{"formula": "IrAl(110)/Pca2_1-Hf₀.₅Zr₀.₅O₂(001)/IrAl(110) heterostructure under short-circuit boundary conditions", "case": "8 cation planes thick, ordered alloy, CsCl-type IrAl strained to fit the film, abrupt single-domain model, polarization counted from cubic fluorite", "xc": "r2SCAN+rVV10", "remark": "not checked against measurements", "second in-plane principal strain ε2 of the electrode lattice-matched to the film (tension positive) [%]": 1.3, "higher principal misfit strain in the electrode fitted to the film (+ tensile, − compressive) [%]": 3.1}
{"formula": "tetragonal KNbO₃(001) film (space group P4mm) between two short-circuited SrO-terminated SrMoO₃(001) electrodes", "case": "17 cation planes thick, ending in NbO2, cubic perovskite SrMoO3 strained to fit the film, abrupt single-domain model", "xc": "r2SCAN+rVV10", "remark": "not checked against measurements", "second in-plane principal strain ε2 of the electrode lattice-matched to the film (tension positive) [%]": -0.3, "higher principal misfit strain in the electrode fitted to the film (+ tensile, − compressive) [%]": -0.3}
{"formula": "wurtzite-type AlN(0001) layer contacted on both sides by grounded VN(001) electrodes", "case": "8 cation planes thick, rock-salt VN strained to fit the film, abrupt single-domain model", "xc": "r2SCAN+rVV10", "remark": "not checked against measurements", "second in-plane principal strain ε2 of the electrode lattice-matched to the film (tension positive) [%]": -7.3, "higher principal misfit strain in the electrode fitted to the film (+ tensile, − compressive) [%]": -6.4}
{"formula": "(0001)-oriented wurtzite Al₀.₆₇Sc₀.₃₃N between shorted (111)-oriented gold electrodes", "case": "8 cation planes thick, ordered alloy with zigzag chains of the rarer cation, fcc Au strained to fit the film, abrupt single-domain model", "xc": "r2SCAN+rVV10", "remark": "not checked against measurements", "second in-plane principal strain ε2 of the electrode lattice-matched to the film (tension positive) [%]": -3.1, "higher principal misfit strain in the electrode fitted to the film (+ tensile, − compressive) [%]": -2.6}